Simulation summary

r2SCAN+rVV10 gives Zn and V co-doped wurtzite AlN (33.3% and 16.7% of cation sites, respectively) (cell relaxed to zero stress, single Al24Zn16V8N48 SQS, all units switched together via the layered hexagonal phase) (remark: this method missed its lab check; real films switch at far lower fields) a theoretical intrinsic coercivity from the steepest slope of the polarization-reversal path, forward of 19.8 MV/cm and an Ec,int from the path's maximum slope, backward direction of 19.9 MV/cm.